DFT results

AlN
functional: derived from r²SCAN and from AFQMC on cohesion (with the RPA's size correction)
cohesive energy by AFQMC per volume: 0.5617 eV/Å³

LiSiB (space group No. 216)
functional: derived from r²SCAN and from AFQMC on cohesion (with the RPA's size correction)
cohesive energy by AFQMC per volume: 0.414 eV/Å³

Ca$_{5}$P$_{8}$ (space group No. 12)
functional: derived from r²SCAN and from AFQMC on cohesion (with the RPA's size correction)
cohesive energy by AFQMC per volume: 0.174 eV/Å³